Computed values

When the reaction O-SiH2Me* + H2O → O-SiHMe(OH)* + H2 (co-reactant's ligand exchange; following O-H* + SiH3Me → O-SiH2Me* + H2; the grafted Si is bonded to one O of the surface) on (101)-oriented alpha-cristobalite SiO$_2$ with a silanol number of 4.9 OH/nm2 (all single silanols) (simulation box cross-sectional area: 1.63 nm2) is calculated with transition-state theory on rev-vdW-DF2//r2SCAN+rVV10 (remark: r2SCAN+rVV10 missed its lab check on barriers), the base-10 logarithm of the forward reaction rate (s⁻¹ per vacant site) for the gaseous reactant at 1 Torr and 100 °C is -7.6, the base-10 logarithm of the forward reaction rate (s⁻¹ per vacant site) for the gaseous reactant at 1 Torr and 200 °C is -6.1, the base-10 logarithm of the forward reaction rate (s⁻¹ per vacant site) for the gaseous reactant at 1 Torr and 300 °C is -5.1, the base-10 logarithm of the forward reaction rate (s⁻¹ per vacant site) for the gaseous reactant at 1 Torr and 400 °C is -4.4, the log10 k for the surface reaction of the adsorbed reactant (k in s⁻¹, 100 °C) is -5.2 and the log10 k for the surface reaction of the adsorbed reactant (k in s⁻¹, 200 °C) is -2.0. When the reaction C2H2(g) → C2H2* (addition to dangling bonds; one C atom bonds to each site) at two top atoms that face each other across a trough (bare Si and bare Si) on otherwise H-terminated Si(110) (slab model with a 1.25 nm² lateral cell) is calculated with transition-state theory on r2SCAN+rVV10 (remark: this method missed its lab check on barriers), the log₁₀ of the rate of crossing the barrier from the gas, per free site, in s⁻¹, at p = 1 Torr and T = 400 °C is 4.6, the log₁₀ of the rate of crossing the barrier from the gas, per free site, in s⁻¹, at p = 1 Torr and T = 600 °C is 4.6, the log₁₀ of the rate of crossing the barrier from the gas, per free site, in s⁻¹, at p = 1 Torr and T = 800 °C is 4.6 and the log₁₀ of the rate of crossing the barrier from the gas, per free site, in s⁻¹, at p = 1 Torr and T = 1000 °C is 4.6. We ran transition-state theory on rev-vdW-DF2//r2SCAN+rVV10 on the reaction SiH4(g) + Cl* → SiH3* + HCl(g) (exchange with a surface group; the two bonds swap partners) at a surface Ge atom on Cl-covered Ge(110) (1.36 nm² cell) (remark: not checked against measurements; includes the strain of a crowded layer) and found that its log₁₀ of the rate of crossing the barrier from the gas, per free site, in s⁻¹, at p = 1 Torr and T = 300 °C is -16.1, its log₁₀ of the rate of crossing the barrier from the gas, per free site, in s⁻¹, at p = 1 Torr and T = 400 °C is -13.3, its log₁₀ of the rate of crossing the barrier from the gas, per free site, in s⁻¹, at p = 1 Torr and T = 500 °C is -11.2, its log10 k (s⁻¹) for barrier crossing from the adsorbed state, 300 °C is -10.0, its log10 k (s⁻¹) for barrier crossing from the adsorbed state, 400 °C is -7.0 and its log10 k (s⁻¹) for barrier crossing from the adsorbed state, 500 °C is -4.7.